Computed values

the gas-phase reaction BH2I → BH2 + I was studied in a collision-limit estimate on ωB97M-V//PBE0-D3(BJ) (remark: not checked against measurements), where its upper-limit estimate of log10(k$_∞$ / s⁻¹) at T = 200 °C equals -22.8, its upper-limit estimate of log10(k$_∞$ / s⁻¹) at T = 300 °C equals -16.0 and its upper-limit estimate of log10(k$_∞$ / s⁻¹) at T = 400 °C equals -11.2. the reaction Mo(CH2CHCH2)4(g) + NH3(g) → Mo(s) + 11/3 CH3CHCH2(g) + HCN(g) was studied in CCSD(T) with measured sublimation enthalpies, where its ΔH_298K for the reaction equals -0.76 eV.